{"formula": "CdZn3S3Te", "sg": "Cm, #8", "case": "+3% uniaxial strain along [100], other dimensions held", "xc": "GGA-PBEsol", "lowest optical-branch frequency at the BZ center (negative for an imaginary mode) [cm⁻¹]": 33.14}
{"formula": "Ga5In3P8", "sg": "P3m1", "xc": "GGA-PBEsol", "lowest optical-branch frequency at the BZ center (negative for an imaginary mode) [cm⁻¹]": 31.62}
{"formula": "Sr5CaAg4Hg2 intermetallic", "sg": "C2/m, #12", "xc": "PET-OMat-S (machine-learned potential)", "lowest optical-branch frequency at the BZ center (negative for an imaginary mode) [cm⁻¹]": 24.78}
{"formula": "HfMoS3Te", "sg": "P3m1, #156", "case": "at 3 GPa", "xc": "rVV10", "lowest optical-branch frequency at the BZ center (negative for an imaginary mode) [cm⁻¹]": 27.97}
{"formula": "silver gold selenide Ag3AuSe2", "sg": "R32, #155", "xc": "r²SCAN", "lowest optical-branch frequency at the BZ center (negative for an imaginary mode) [cm⁻¹]": 25.50}
{"formula": "La2SbO2", "sg": "I4/mmm, #139", "xc": "r²SCAN", "lowest optical-branch frequency at the BZ center (negative for an imaginary mode) [cm⁻¹]": 71.01}
{"formula": "hafnium molybdenum germanide HfMoGe2", "sg": "Imm2, #44", "xc": "PET-OMat-S (machine-learned potential)", "lowest optical-branch frequency at the BZ center (negative for an imaginary mode) [cm⁻¹]": 90.57}
{"formula": "Rb4SSe", "sg": "R-3m", "xc": "rVV10", "lowest optical-branch frequency at the BZ center (negative for an imaginary mode) [cm⁻¹]": 42.00}
{"formula": "Y2SiSe", "sg": "P4/mmm, #123", "xc": "HSE06", "lowest optical-branch frequency at the BZ center (negative for an imaginary mode) [cm⁻¹]": 101.0}
{"formula": "Ga2InAsSb2", "sg": "Imm2, #44", "case": "+1.5% uniaxial strain along [001]", "xc": "GGA-PBEsol", "lowest optical-branch frequency at the BZ center (negative for an imaginary mode) [cm⁻¹]": 42.01}
{"formula": "BaAlGaSe4", "sg": "Ama2", "case": "+3% uniaxial strain along [001]", "xc": "GGA-PBEsol", "lowest optical-branch frequency at the BZ center (negative for an imaginary mode) [cm⁻¹]": 35.11, "⟨ε∞⟩": 5.860, "n_avg (long-wavelength limit, mean over directions)": 2.421}
{"formula": "MgHgTe2", "sg": "P-4m2", "case": "+1% biaxial strain in the (001) plane", "xc": "HSE06", "lowest optical-branch frequency at the BZ center (negative for an imaginary mode) [cm⁻¹]": 35.64}
{"formula": "WSnS2Se2", "sg": "P-6m2, #187", "xc": "r2SCAN+D3(BJ)", "lowest optical-branch frequency at the BZ center (negative for an imaginary mode) [cm⁻¹]": 21.96}
{"formula": "YBiO2S", "sg": "P3m1, #156", "case": "on the lattice of LaBiO2S", "xc": "PET-OMAD-S (machine-learned potential)", "lowest optical-branch frequency at the BZ center (negative for an imaginary mode) [cm⁻¹]": 73.14}
{"formula": "BaSrCa2P2O", "sg": "I4mm, #107", "case": "+1% uniaxial strain along [001]", "xc": "HSE06", "lowest optical-branch frequency at the BZ center (negative for an imaginary mode) [cm⁻¹]": 81.97}
{"formula": "RuCoNiAl3", "sg": "P4mm", "case": "+2% biaxial strain in the (110) plane", "xc": "GGA-PBEsol", "lowest optical-branch frequency at the BZ center (negative for an imaginary mode) [cm⁻¹]": 125.2}
{"formula": "KRbLi2ZrTe4", "sg": "P2, #3", "xc": "GGA-PBEsol", "lowest optical-branch frequency at the BZ center (negative for an imaginary mode) [cm⁻¹]": 30.68}
{"formula": "magnesium tantalum oxide Mg4Ta2O9", "sg": "P63/m, #176", "xc": "r²SCAN", "lowest optical-branch frequency at the BZ center (negative for an imaginary mode) [cm⁻¹]": -149.0, "⟨ε∞⟩": 3.495, "n_avg (long-wavelength limit, mean over directions)": 1.870, "birefringence (ne − no)": -0.117}
{"formula": "magnesium cadmium mercury telluride MgCdHg2Te4", "sg": "P3m1, #156", "xc": "GGA-PBEsol", "lowest optical-branch frequency at the BZ center (negative for an imaginary mode) [cm⁻¹]": 18.44, "direction-averaged lattice contribution to the thermal conductivity at room temperature [W/(m K)]": 1.523, "κ_lat ⊥ c at room temperature [W/(m K)]": 1.733, "c-axis κ_lat at room temperature [W/(m K)]": 1.102, "mean κ_lat of the monoisotopic crystal at room temperature [W/(m K)]": 1.535}
{"formula": "LaH2I", "sg": "P-3m1", "case": "+3.6% shear strain between [11-20] and [0001]", "xc": "LDA", "lowest optical-branch frequency at the BZ center (negative for an imaginary mode) [cm⁻¹]": 31.96}
{"formula": "Ti4GaC2As", "sg": "P-6m2", "xc": "PET-OMAD-S (machine-learned potential)", "lowest optical-branch frequency at the BZ center (negative for an imaginary mode) [cm⁻¹]": 98.45}
{"formula": "lanthanum molybdenum oxide La6MoO12", "sg": "R-3, #148", "case": "-0.75% biaxial strain in the (10-10) plane", "xc": "r²SCAN", "lowest optical-branch frequency at the BZ center (negative for an imaginary mode) [cm⁻¹]": 83.05, "⟨ε∞⟩": 4.599, "n_avg (long-wavelength limit, mean over directions)": 2.145}
{"formula": "CaZnGa", "sg": "P63/mmc", "case": "at 0.5 GPa", "xc": "LDA", "lowest optical-branch frequency at the BZ center (negative for an imaginary mode) [cm⁻¹]": 44.12}
{"formula": "B4P2AsSb", "sg": "P-4m2, #115", "xc": "GGA-PBEsol", "lowest optical-branch frequency at the BZ center (negative for an imaginary mode) [cm⁻¹]": 126.0}